Computed values

| crystal | system | method | remark | Hirshfeld spin population of Nb, N↑ − N↓ [μB] | total spin moment of the cell [μB] |
|---|---|---|---|---|---|
| single Nb atom on freestanding pristine monolayer HfSe₂ in the 1T phase | at the transition state for passing through | r²SCAN+rVV10 | the spin state depends on the k-mesh | 0.13 | 1 |